First-principles data

Formula & Space group & Method & Result \\
\hline
La2CuAu4Al3 & P-4m2 & r²SCAN & ΔE$_{f}$ -0.7 eV per atom \\
Ti$_{2}$LaBaO$_{6}$ & P4/mmm & r2SCAN+U & average Bader charge of Ba 1.56 e; average Bader charge of La 2.16 e; average Bader charge of Ti 2.22 e; average Bader charge of O -1.36 e \\
Ga$_{2}$Ru$_{3}$V & P4/mmm & r²SCAN & shortest V–Ru bond length 2.57 Å; shortest Ru–Ga bond length 2.58 Å \\
Al$_{2}$AgPtTi$_{2}$ & P$\bar{6}$m2 & r²SCAN & maximum ρλ over the transport axes 22.7 ×10⁻¹⁶ Ω m²; transport spin polarisation -42 % \\
C$_{24}$H$_{22}$O$_{12}$P$_{4}$Rb$_{2}$ & P$\bar{1}$ & r2SCAN+rVV10 & average volume per atom 10 Å³/atom \\
Ba(SCN)Cl·H$_{2}$O & Pnma & r2SCAN+rVV10 & average Bader charge of Cl -0.81 e \\
HgAgLiI$_{4}$ & I$\bar{4}$ & r2SCAN+rVV10 & highest nuclear quadrupole resonance frequency of iodine 167 MHz \\
Sc$_{4}$CBr$_{5}$ & C2/m & r2SCAN+rVV10 & shortest Sc–C bond length 2.20 Å; shortest Sc–Br bond length 2.68 Å \\